{"compound": "Ir7V", "space_group": "Fm-3m", "method": "BEEF-vdW", "density of states N(E) averaged over approximately E_F ± 0.2 eV [states/eV per atom]": 0.828, "arithmetic mean of the Voigt and Reuss shear moduli [GPa]": 210.1, "Young's modulus (Voigt–Reuss–Hill average) [GPa]": 516.6, "elastic stiffness c11 [GPa]": 538.9, "elastic stiffness c12 [GPa]": 207.6, "elastic stiffness c44 [GPa]": 246.4}
{"compound": "IrNbPb", "space_group": "F-43m", "method": "PET-MAD-S 1.6 (machine-learned potential)", "lowest ω_opt(Γ) (< 0 if imaginary) [1/cm]": 159.2}
{"compound": "K2GeH6", "space_group": "Fm-3m", "method": "AFQMC", "atomization energy per atom [eV per atom]": 2.252}
{"compound": "AlGaN3Sc", "space_group": "P3m1", "system": "-0.5% strain applied along the [1-100] axis", "method": "DFT-PBEsol", "volume per atom [A^3/atom]": 9.6}
{"compound": "BaIn3Zn", "space_group": "I4mm", "method": "DFT-PBEsol", "lowest ω_opt(Γ) (< 0 if imaginary) [1/cm]": 51.25}
{"compound": "Br2CsRb", "space_group": "R-3m", "system": "at p = 3 GPa", "method": "HISS", "calculated smallest direct gap [eV]": 6.386}
{"compound": "MgNi4Sb", "space_group": "C2/m", "system": "in the Ni4ZnSb lattice", "method": "MACE-MPA-0 (machine-learned potential)", "lowest ω_opt(Γ) (< 0 if imaginary) [1/cm]": -27.68}
{"compound": "Ba2BrN", "space_group": "R-3m", "method": "DFT (r2SCAN)", "density [g/cm^3]": 5.219, "avg. NN distance r_NN [Å]": 2.964, "lattice parameter a [Å]": 4.138, "c lattice constant [Å]": 23.73, "average distance from the Ba site to its 3 nearest neighbors [Å]": 2.801}
{"compound": "Cs2GeF2Cl4", "space_group": "I4/mmm", "system": "+3% biaxial strain in the (001) plane, other dimensions held", "method": "hybrid DFT (HSE06)", "calculated E_g [eV]": 4.71}
{"compound": "B3GaInP5", "space_group": "Cm", "method": "DFT (r2SCAN)", "formation energy from the elements [eV per atom]": -0.20}
{"compound": "BGa5Sb6", "space_group": "Pmm2", "method": "PET-OMAD-S+D3(BJ) (machine-learned potential)", "volume per atom [A^3/atom]": 25.5}
{"compound": "AuCa2P2Pt", "space_group": "P-6m2", "system": "ε_biax = +4.5% in the (001) plane, all other strains zero", "method": "DFT (r2SCAN)", "calculated E_g [eV]": 0.00}
{"compound": "CaO4PbRb2", "space_group": "P2/m", "method": "DFT-PBEsol", "electron effective mass m* [m_e]": 0.32}
{"compound": "BeAgAuGeO4", "space_group": "I-4", "method": "r²SCAN+D3(BJ)-ATM", "volume per atom [A^3/atom]": 11.8}
{"compound": "S2SeSr4Te", "space_group": "Cmmm", "method": "TASK", "orientationally averaged effective hole mass (harmonic average) [m_e]": 0.555}
{"compound": "BaGaO5Ta", "space_group": "C2/c", "method": "DFT (LDA)", "calculated E_g [eV]": 3.32}
{"compound": "BrCl3Sb4Se4", "space_group": "P3m1", "method": "evGW@r²SCAN", "calculated smallest direct gap [eV]": 1.617}
{"compound": "MgZnS2", "space_group": "Pmc21", "method": "hybrid DFT (HSE06)", "calculated smallest direct gap [eV]": 3.913}
{"compound": "FTeY", "space_group": "P63mc", "method": "WC", "orientationally averaged effective hole mass (harmonic average) [m_e]": 0.637}
{"compound": "Ir5Ta", "space_group": "Cmmm", "system": "ε_biax = +1.5% in the (001) plane, all other strains zero", "method": "SevenNet-0 (machine-learned potential)", "ΔE vs. the undeformed cell [meV atom⁻¹]": 14.71, "direction-averaged in-plane stress σ_ip (positive for tension) [GPa]": 10.17}
{"compound": "AsB4PSb2", "space_group": "Amm2", "system": "(010) biaxial strain, ε = -0.75%", "method": "DFT (r2SCAN)", "lattice parameter a [Å]": 3.472, "b [Å]": 7.012, "c lattice constant [Å]": 9.905, "density [g/cm^3]": 5.407, "avg. NN distance r_NN [Å]": 2.080, "shortest bond length from Sb to its first coordination sphere [Å]": 2.202}
{"compound": "Ga5InSb6", "space_group": "R3", "system": "(0001) biaxial strain, ε = +1%", "method": "hybrid DFT (HSE06)", "calculated E_g [eV]": 0.40}
{"compound": "As2Cu6O6SSe", "space_group": "R3", "method": "hybrid DFT (HSE06)", "remark": "doubtful: it relaxed to a cell whose proportions differ from the given one's by over 8%", "volume per atom [A^3/atom]": 17.3}
{"compound": "S3Se3Si2Ti", "space_group": "P3m1", "method": "rVV10", "calculated E_g [eV]": 0.00}